First-principles data

When substitutional Au on the Si site (AuSi) in α-Si3N4 (Wyckoff position 6c, coordinated by 4 N at an average distance of 1.74 Å) is calculated with r2SCAN (remark: this charge state isn't settled), the nearest-neighbor Au-N distance (charge state +1) is 1.90 Å, the Au off-site displacement, q = +1 is 0.35 Å, the nearest-neighbor Au-N distance (charge state -1) is 1.98 Å and the Au off-site displacement, q = -1 is 0.41 Å.